Zn2AlSi (Fm-3m), at 12 GPa by GGA-PBE => lattice constant a 6.105 Å, density 5.423 g/cm³, mean distance to the nearest neighbour 2.644 Å, mean distance from the Al site to its 8 nearest neighbours 2.644 Å
Pb2P2S7 (#5), uniaxial strain ε = -0.5% along [001] by GGA-PBEsol => lattice constant a 11.79 Å, lattice constant b 6.140 Å, lattice constant c 7.563 Å, density 4.433 g/cm³, mean distance to the nearest neighbour 2.187 Å, shortest distance from P to its first shell of neighbours 1.996 Å
LaMoP3 (lanthanum molybdenum phosphide) (#40), under an applied pressure of 2 GPa by GGA-PBEsol => lattice constant a 4.153 Å, lattice constant b 14.31 Å, lattice constant c 7.336 Å, density 4.995 g/cm³, mean distance to the nearest neighbour 2.447 Å, shortest distance from P to its first shell of neighbours 2.338 Å
Ti3PtSi4 (titanium platinum silicide) (#6), uniaxial strain ε = +1% along [010] by GGA-PBE => lattice constant a 4.952 Å, lattice constant b 3.769 Å, lattice constant c 6.415 Å, density 6.257 g/cm³, mean distance to the nearest neighbour 2.486 Å, shortest distance from Si to its first shell of neighbours 2.449 Å
yttrium tantalate (YTaO4) (#115), under an applied pressure of 3 GPa by GGA-PBE => lattice constant a 3.574 Å, lattice constant c 5.388 Å, density 8.055 g/cm³, mean distance to the nearest neighbour 2.101 Å, shortest distance from O to its first shell of neighbours 2.024 Å, longest distance from O to its first shell of neighbours 2.576 Å; vs experiment: YTaO4 (phase not stated) at ambient pressure: density = 7.5 g/cm³ (Nb-activated phosphor)
CrGeAs (#61) by GGA-PBE => lattice constant a 6.538 Å, lattice constant b 6.618 Å, lattice constant c 9.745 Å
WAlN2 (tungsten aluminum nitride) (#156) by GGA-PBE => lattice constant a 2.996 Å, lattice constant c 5.805 Å, density 8.789 g/cm³, mean distance to the nearest neighbour 1.907 Å
KLiMn3O6 (potassium lithium manganese oxide) (#5), under an applied pressure of 8 GPa by GGA-PBEsol => lattice constant a 5.255 Å, lattice constant b 8.307 Å, lattice constant c 5.569 Å, density 4.352 g/cm³, mean distance to the nearest neighbour 1.936 Å, shortest distance from O to its first shell of neighbours 1.850 Å
Mn-Ir-Al compound Mn3Ir2Al3 (#187) by GGA-PBE => lattice constant a 4.250 Å, lattice constant c 7.803 Å, density 8.574 g/cm³, mean distance to the nearest neighbour 2.502 Å
Cd4SSe2Te (#156), under biaxial strain of +1% in the (0001) plane by r2SCAN meta-GGA => lattice constant a 4.416 Å, lattice constant c 14.14 Å, density 5.337 g/cm³, mean distance to the nearest neighbour 2.649 Å, shortest distance from Te to its first shell of neighbours 2.780 Å, longest distance from Te to its first shell of neighbours 2.843 Å
Pd2TeSeS2 (Pc) by r2SCAN meta-GGA => lattice constant a 5.716 Å, lattice constant b 5.851 Å, lattice constant c 8.298 Å, density 5.789 g/cm³, mean distance to the nearest neighbour 2.337 Å, β of the conventional cell 92.04 °
AgNbS3 (silver niobium sulfide) (#161) by GGA-PBEsol => lattice constant a 6.339 Å, lattice constant c 16.92 Å, density 5.025 g/cm³, mean distance to the nearest neighbour 2.364 Å